Simulation summary

LDA predicts that HfRu$_{2}$B$_{2}$ (I4/mmm, no. 139) has a D(E) averaged from about 0.2 eV below to about 0.2 eV above E$_{F}$ of 0.587 states/eV per atom.
HSE06+D3(BJ) predicts that HfSnSe$_{2}$Te$_{2}$ (C2/m, no. 12) (under biaxial strain of +2% in the (100) plane) has a D(E) averaged from about 0.2 eV below to about 0.2 eV above E$_{F}$ of 0.271 states/eV per atom, an energy difference ΔE with respect to the unstrained lattice of 4.999 meV atom⁻¹ and an average in-plane stress (σ$_{xx}$ + σ$_{yy}$)/2 (tensile > 0) of 1.566 GPa.
r2SCAN gives BeHgPb$_{2}$As$_{4}$ (I$\bar{4}$2m, no. 121) (constrained to the BeHgSn$_{2}$As$_{4}$ lattice) a D(E) averaged from about 0.2 eV below to about 0.2 eV above E$_{F}$ of 0.082 states/eV per atom.
PBEsol gives CuGaSn (Fmmm, no. 69) a D(E) averaged from about 0.2 eV below to about 0.2 eV above E$_{F}$ of 0.380 states/eV per atom, a Voigt–Reuss–Hill shear modulus of 16.22 GPa, a Hill Young's modulus E$_{H}$ of 45.61 GPa, a direction-averaged Drude plasma frequency of 8.238 eV, an orientationally averaged ρλ figure of merit of 8.456 10⁻¹⁶ Ω m² and a ν$_{VRH}$ of 0.406.